Simulation summary

Task: estimate the scalar-relativistic r2SCAN result for an isolated neutral Al–W atom pair (pair energy minus the sum of the isolated-atom energies, lowest state found) (remark: not checked against measurements).
Answer: interaction energy at a separation of 0.25 Å 9069.5 eV, interaction energy at a separation of 0.3 Å 5757.3 eV, interaction energy at a separation of 0.35 Å 3845.7 eV, interaction energy at a separation of 0.4 Å 2675.6 eV, interaction energy at a separation of 0.45 Å 1910.6 eV and interaction energy at a separation of 0.5 Å 1383.6 eV

Q: What does scalar-relativistic CCSD(T) give for an isolated pair of neutral Si and Pd atoms (lowest electronic state found, relative to the separate atoms) (remark: not checked against measurements)?
A: The interaction energy at a separation of 1.2 Å is 35.49 eV, the interaction energy at a separation of 1.3 Å is 20.73 eV, the interaction energy at a separation of 1.4 Å is 11.36 eV, the interaction energy at a separation of 1.5 Å is 5.443 eV, the interaction energy at a separation of 1.6 Å is 1.687 eV and the interaction energy at a separation of 1.8 Å is -2.078 eV.

Q: What does scalar-relativistic LDA give for an isolated pair of neutral Sr and Tc atoms (lowest electronic state found, relative to the separate atoms) (remark: not checked against measurements)?
A: The interaction energy at a separation of 0.7 Å is 795.5 eV, the interaction energy at a separation of 0.8 Å is 492.3 eV, the interaction energy at a separation of 0.9 Å is 304.5 eV, the interaction energy at a separation of 1 Å is 188.4 eV, the interaction energy at a separation of 1.1 Å is 117.1 eV and the interaction energy at a separation of 1.2 Å is 73.08 eV.

Task: estimate the scalar-relativistic PBE0 result for an isolated pair of neutral Pd and Ag atoms (lowest electronic state found, relative to the separate atoms) (remark: not checked against measurements).
Answer: interaction energy at a separation of 2.4 Å -0.980 eV

Q: What does scalar-relativistic MP2 give for an isolated neutral Se–Re atom pair (pair energy minus the sum of the isolated-atom energies, lowest state found) (remark: not checked against measurements; lacks spin-orbit coupling, which matters here)?
A: The interaction energy at a separation of 1 Å is 200.4 eV, the interaction energy at a separation of 1.1 Å is 126.8 eV, the interaction energy at a separation of 1.2 Å is 80.45 eV, the interaction energy at a separation of 1.3 Å is 50.83 eV, the interaction energy at a separation of 1.4 Å is 30.85 eV and the interaction energy at a separation of 1.5 Å is 17.93 eV.

Q: What does scalar-relativistic PBE0 give for an isolated neutral Ar–Cu atom pair (pair energy minus the sum of the isolated-atom energies, lowest state found) (remark: not checked against measurements)?
A: The interaction energy at a separation of 0.2 Å is 9818.8 eV, the interaction energy at a separation of 0.25 Å is 6096.6 eV, the interaction energy at a separation of 0.3 Å is 3924.5 eV, the interaction energy at a separation of 0.35 Å is 2634.7 eV, the interaction energy at a separation of 0.4 Å is 1847.7 eV and the interaction energy at a separation of 0.45 Å is 1347.1 eV.

Q: What does scalar-relativistic LDA give for an isolated neutral Mo–Rh atom pair (pair energy minus the sum of the isolated-atom energies, lowest state found) (remark: not checked against measurements)?
A: The interaction energy at a separation of 0.3 Å is 11090.7 eV, the interaction energy at a separation of 0.35 Å is 7601.3 eV, the interaction energy at a separation of 0.4 Å is 5292.3 eV, the interaction energy at a separation of 0.45 Å is 3726.0 eV, the interaction energy at a separation of 0.5 Å is 2711.3 eV and the interaction energy at a separation of 0.6 Å is 1540.8 eV.

Task: estimate the scalar-relativistic Hartree-Fock result for an isolated neutral H–Sn atom pair (pair energy minus the sum of the isolated-atom energies, lowest state found) (remark: not checked against measurements).
Answer: interaction energy at a separation of 0.05 Å 9350.6 eV, interaction energy at a separation of 0.07 Å 5838.1 eV, interaction energy at a separation of 0.1 Å 3391.8 eV, interaction energy at a separation of 0.125 Å 2344.1 eV, interaction energy at a separation of 0.15 Å 1707.3 eV and interaction energy at a separation of 0.2 Å 1015.7 eV

Q: What does scalar-relativistic LDA give for an isolated neutral Nb–Ir atom pair (pair energy minus the sum of the isolated-atom energies, lowest state found) (remark: not checked against measurements; lacks spin-orbit coupling, which matters here)?
A: The interaction energy at a separation of 1.1 Å is 134.3 eV, the interaction energy at a separation of 1.2 Å is 78.95 eV, the interaction energy at a separation of 1.3 Å is 44.64 eV, the interaction energy at a separation of 1.4 Å is 23.13 eV, the interaction energy at a separation of 1.5 Å is 9.865 eV and the interaction energy at a separation of 1.6 Å is 1.790 eV.

Q: What does scalar-relativistic r2SCAN give for an isolated neutral V–Cu atom pair (pair energy minus the sum of the isolated-atom energies, lowest state found) (remark: not checked against measurements; r2SCAN's free V atom has a configuration that isn't the lowest in CCSD(T))?
A: The interaction energy at a separation of 1.4 Å is 9.678 eV, the interaction energy at a separation of 1.5 Å is 5.666 eV, the interaction energy at a separation of 1.6 Å is 3.104 eV, the interaction energy at a separation of 1.8 Å is 0.060 eV and the interaction energy at a separation of 2 Å is -1.301 eV.

Q: What does scalar-relativistic r2SCAN give for an isolated neutral Cu–W atom pair (pair energy minus the sum of the isolated-atom energies, lowest state found) (remark: not checked against measurements; lacks spin-orbit coupling, which matters here)?
A: The interaction energy at a separation of 1 Å is 146.4 eV, the interaction energy at a separation of 1.1 Å is 89.37 eV, the interaction energy at a separation of 1.2 Å is 54.73 eV, the interaction energy at a separation of 1.3 Å is 33.55 eV, the interaction energy at a separation of 1.4 Å is 20.46 eV and the interaction energy at a separation of 1.5 Å is 12.24 eV.

Q: What does scalar-relativistic Hartree-Fock give for an isolated pair of neutral Xe and Pb atoms (lowest electronic state found, relative to the separate atoms) (remark: not checked against measurements)?
A: The interaction energy at a separation of 0.4 Å is 9349.3 eV, the interaction energy at a separation of 0.45 Å is 6586.5 eV, the interaction energy at a separation of 0.5 Å is 4805.0 eV, the interaction energy at a separation of 0.6 Å is 2714.7 eV, the interaction energy at a separation of 0.7 Å is 1593.4 eV and the interaction energy at a separation of 0.8 Å is 985.4 eV.

Task: estimate the scalar-relativistic PBE0 result for an isolated neutral Al–Ru atom pair (pair energy minus the sum of the isolated-atom energies, lowest state found) (remark: not checked against measurements).
Answer: interaction energy at a separation of 0.5 Å 1091.6 eV, interaction energy at a separation of 0.6 Å 617.9 eV, interaction energy at a separation of 0.7 Å 376.0 eV, interaction energy at a separation of 0.8 Å 236.8 eV, interaction energy at a separation of 0.9 Å 150.6 eV and interaction energy at a separation of 1 Å 94.65 eV

Q: What does scalar-relativistic Hartree-Fock give for an isolated neutral Be–Nb atom pair (pair energy minus the sum of the isolated-atom energies, lowest state found) (remark: not checked against measurements)?
A: The interaction energy at a separation of 0.1 Å is 11195.9 eV, the interaction energy at a separation of 0.125 Å is 7718.7 eV, the interaction energy at a separation of 0.15 Å is 5577.8 eV, the interaction energy at a separation of 0.2 Å is 3250.7 eV, the interaction energy at a separation of 0.25 Å is 2113.3 eV and the interaction energy at a separation of 0.3 Å is 1452.3 eV.

Task: estimate the scalar-relativistic LDA result for an isolated neutral Ne–W atom pair (pair energy minus the sum of the isolated-atom energies, lowest state found) (remark: not checked against measurements; lacks spin-orbit coupling, which matters here).
Answer: interaction energy at a separation of 0.8 Å 192.2 eV, interaction energy at a separation of 0.9 Å 118.1 eV, interaction energy at a separation of 1 Å 74.59 eV, interaction energy at a separation of 1.1 Å 47.75 eV, interaction energy at a separation of 1.2 Å 30.92 eV and interaction energy at a separation of 1.3 Å 20.05 eV

Q: What does scalar-relativistic PBE0 give for an isolated neutral Fe–Zr atom pair (pair energy minus the sum of the isolated-atom energies, lowest state found) (remark: not checked against measurements)?
A: The interaction energy at a separation of 1.2 Å is 29.81 eV, the interaction energy at a separation of 1.3 Å is 15.48 eV, the interaction energy at a separation of 1.4 Å is 7.075 eV, the interaction energy at a separation of 1.5 Å is 2.390 eV, the interaction energy at a separation of 1.6 Å is -0.009 eV and the interaction energy at a separation of 1.8 Å is -1.452 eV.